Computed values

According to r²SCAN, CrMo7N8 [Cm] has a DOS near EF (about ±0.4 eV) of 0.403 states/eV per atom.

At the r²SCAN level, the CrNbC(100) surface [P4/nmm] (6.2 Å thin film) (remark: doubtful: it includes the strain energy of another functional's geometry) shows an E_surf of 3.11 J/m^2.

According to PBE+D4, the AlGaO3(0001) surface [R-3] (8.9 Å thin film) has a CBM depth below vacuum of 3.24 eV.

According to r²SCAN, a zirconium dopant on a hafnium site in Ir3Hf [Pm-3m] (1 in every 8 substituted) has a unit cell dimension a of 3.945 Å, an average nearest-neighbor distance at the 12-coordinate dopant site of 2.798 Å and a change in average atomic volume of 0.169 %.

At the PBE level, the α-GeTe(11-20) surface [R3m] (12.5 Å thin film) shows an ionisation energy of 4.62 eV.

According to PET-OMAD-S (machine-learned potential), ordered Ta0.5Nb0.5C [C2/m] (remark: without LO-TO splitting) has an ω_max(Γ) of 688 cm-1.

At the PBE level, the neutral lithium interstitial in zinc-blende Si0.5Ge0.5 [F-43m] (supercell of 54 atoms) shows a calculated maximum gap around the Fermi energy of 0.537 eV and a calculated E_LUMO − E_HOMO of 0.000 eV. Measurements on Si0.5Ge0.5 (alloy, amorphous) find an optical gap of 1.45 eV (film, hydrogenated a-Si,Ge:H, about 50 at.% Ge, glow discharge, Tauc plot).

According to PBEsol, a neutral missing germanium atom (next to 1 Ge and 3 Si) in Ge2Si5 [C2/m] (supercell of 42 atoms) has an average outward displacement of the defect's nearest neighbors of -0.387 Å and a largest displacement of a host atom of 0.601 Å.